Simulation summary

Compound & System & Functional & Remark & net Si atom uptake per ALD cycle at 400 °C [atoms/nm²] & net Ti atom uptake per ALD cycle at 400 °C [atoms/nm²] \\
\hline
TiI4/SiH2I2 thermal ALD process for TiSi2 on Si-terminated TiSi2(111) (C54 phase) & doses: 10 Pa for 2 s then 100 Pa for 10 s, with 5 s purges & a mean-field microkinetic model on r2SCAN+rVV10//rev-vdW-DF2 (worse than guessing on published processes) & this model missed its lab check; saturation is unsure, as dense layers rebuild the surface; etching; that may be false, as this functional puts deposition too far uphill; etching may be this functional's error & -0.47 & -0.23 \\